* Sc4InAl3 in Pmma, no. 51: DFT-r2SCAN ⟨V_Bader⟩(Sc) 13.0 Å^3, ⟨V_Bader⟩(In) 29.5 Å^3, ⟨V_Bader⟩(Al) 26.3 Å^3
* V5MoGe2 in P-4m2, no. 115: DFT-r2SCAN mean imaginary dielectric constant ε₂ due to interband transitions at wavelengths of 800 to 2500 nm 50
* Ni3FeSn2(PO4)6 in R3, no. 146: r²SCAN+U D(E_F) 0.25 per eV per atom
* Cu2U3S7 in P63, no. 173: r²SCAN shifted to the HSE06 gap computed energy difference ΔE (absorption onset minus band gap) 0.09 eV, energy at which direct absorption first reaches 10 per micrometre 1.53 eV, coefficient of direct absorption for 589 nm light 21 per μm, photovoltaic efficiency limit of a 0.5 μm film from direct optical transitions 30.5 %
* La2Ag4Zn5 in Fmmm, no. 69: DFT-r2SCAN computed bandgap energy 0.00 eV
* Ni2Nb9S6 in P-62m: DFT-r2SCAN Im ε_inter at ħω = 0.5 eV 40, Im ε_inter at ħω = 0.75 eV 28, Im ε_inter at ħω = 1 eV 32, Im ε_inter at ħω = 1.25 eV 26, Im ε_inter at ħω = 1.5 eV 29, Im ε_inter at ħω = 2 eV 19
* Cr2Te2Se in R-3m, no. 166: r²SCAN+rVV10 shifted to the HSE06 gap static index of refraction (electronic only) 3.60, ion-clamped dielectric constant 13.0, index of refraction n for 589 nm light 4.48, long-wavelength Δn 0.251, optical birefringence at 589 nm 0.959, energy at which direct absorption first reaches 1 per micrometre 1.54 eV
* Sc2Mg2Ni3 in R-3m: DFT-r2SCAN number of electrons in occupied 3d states per Sc atom 2.1, mean energy of the filled scandium 3d states measured from the Fermi level -1.93 eV, number of electrons in occupied 3d states per Ni atom 9.0, mean energy of the filled nickel 3d states measured from the Fermi level -1.84 eV
* CaYbSbI in R3m, no. 160: r²SCAN+rVV10 Im ε_inter at ħω = 0.5 eV 5.5, Im ε_inter at ħω = 0.75 eV 3.7, Im ε_inter at ħω = 1 eV 3.4, Im ε_inter at ħω = 1.25 eV 2.1, Im ε_inter at ħω = 1.5 eV 2.0, Im ε_inter at ħω = 2 eV 2.7
* Ni3Zn2Sn2 in R3m, no. 160: DFT-r2SCAN bandwidth of hyperbolic dispersion 0.00 eV, mean imaginary dielectric constant ε₂ due to interband transitions at wavelengths of 800 to 2500 nm 23
* LaPuCl6 in P-6: r²SCAN+rVV10 atomic volume 25.6 Å³/atom
* ScPt6Sb in P4/mmm, no. 123: DFT-HSE06 computed bandgap energy 0.00 eV
* KHgSbSe3 in P21/m, no. 11: r²SCAN+rVV10 mean Bader effective charge Q_B of K 0.82 e, mean Bader effective charge Q_B of Hg 0.33 e, mean Bader effective charge Q_B of Sb 1.05 e, mean Bader effective charge Q_B of Se -0.73 e
* V5Mo4Co in P4/mmm, no. 123: DFT-r2SCAN formation enthalpy -0.11 eV/atom
* K3IO5 in P4/nmm: DFT-r2SCAN shortest I–O distance 1.80 Å, shortest K–O distance 2.51 Å
* Cs2AgLuF6 in Fm-3m, no. 225: DFT-r2SCAN zz component of the Cs electric-field-gradient tensor in its principal axis system 0.00 ×10²¹ V/m², zz component of the Ag electric-field-gradient tensor in its principal axis system 0.00 ×10²¹ V/m², zz component of the Lu electric-field-gradient tensor in its principal axis system 0.00 ×10²¹ V/m², zz component of the F electric-field-gradient tensor in its principal axis system 3.33 ×10²¹ V/m², (V_xx − V_yy)/V_zz at the F site 0.00
* Cu2Mg2(PO4)2(OH)2·5H2O in C2/c: r²SCAN+U+rVV10 net spin moment 0.00 Bohr magnetons per atom
* C12H16Cl2MnN2O3 in P-1, no. 2: r²SCAN+rVV10 m_h* (∥ a) 9.6 m_e
* LuRh3B2 in P6/mmm: DFT-r2SCAN zz component of the B electric-field-gradient tensor in its principal axis system -0.49 ×10²¹ V/m², (V_xx − V_yy)/V_zz at the B site 0.00, unsigned quadrupole coupling constant (QCC) of B 0.477 MHz, highest nuclear quadrupole resonance frequency of boron 0.238 MHz
* La2In3Ge2 in C2/m, no. 12: DFT-r2SCAN bandwidth of hyperbolic dispersion 0.00 eV, mean imaginary dielectric constant ε₂ due to interband transitions at wavelengths of 800 to 2500 nm 43
* InTa6Cl18 in R-3: DFT-r2SCAN ⟨V_Bader⟩(In) 14.1 Å^3, ⟨V_Bader⟩(Ta) 13.7 Å^3, ⟨V_Bader⟩(Cl) 27.3 Å^3
* Ag5Al4 in C2/m, no. 12: DFT-r2SCAN mean Bader effective charge Q_B of Ag -0.63 e, mean Bader effective charge Q_B of Al 0.79 e
* NaAcO2 in I41/amd, no. 141: r²SCAN with spin–orbit coupling magnitude of the valence-band spin splitting 0.00 meV, VB spin-splitting coefficient α 0.00 eV Å, spin-orbit-induced spin splitting in the conduction band 0.00 meV, spin-splitting parameter α of the conduction band 0.00 eV Å
* Ba3CaPa2N6 in C2/m, no. 12: DFT-r2SCAN shortest Pa–N distance 2.16 Å, shortest Ca–N distance 2.59 Å, shortest Ba–N distance 2.75 Å
* Cs2ThIBr5 in I4mm: r²SCAN+rVV10 hole eff. mass (ab plane) 2.0 m_e, c-axis hole effective mass 0.91 m_e
* SrPd4P2 in P42/mnm, no. 136: DFT-r2SCAN zz component of the Sr electric-field-gradient tensor in its principal axis system -3.58 ×10²¹ V/m², (V_xx − V_yy)/V_zz at the Sr site 0.67, unsigned quadrupole coupling constant (QCC) of Sr 26.4 MHz, highest nuclear quadrupole resonance frequency of strontium 4.24 MHz, zz component of the P electric-field-gradient tensor in its principal axis system -4.33 ×10²¹ V/m², (V_xx − V_yy)/V_zz at the P site 0.60
* silver copper sulfide in Cmcm, no. 63: DFT-r2SCAN CBM effective mass 0.67 m_e
* CsRb2Ag2Cl7 in I4/mmm, no. 139: r²SCAN+rVV10 ⟨V_Bader⟩(Cs) 33.8 Å^3, ⟨V_Bader⟩(Rb) 28.6 Å^3, ⟨V_Bader⟩(Ag) 15.6 Å^3, ⟨V_Bader⟩(Cl) 29.8 Å^3
* BaIr2AsP in I4mm, no. 107: DFT-r2SCAN shortest Ir–P distance 2.34 Å, shortest Ir–As distance 2.48 Å, shortest Ba–P distance 3.39 Å
* Ni3Sb in Pm-3m, no. 221: DFT-r2SCAN net spin moment 0.10 Bohr magnetons per atom
* TiTaFe2 in Fm-3m: DFT-r2SCAN wavelength of the reflectance dip 520 nm, dip reflectivity R_dip 52 %
* Nb6MnAl2 in P-62m, no. 189: DFT-r2SCAN mean Bader effective charge Q_B of Nb 0.36 e, mean Bader effective charge Q_B of Mn -1.16 e, mean Bader effective charge Q_B of Al -0.49 e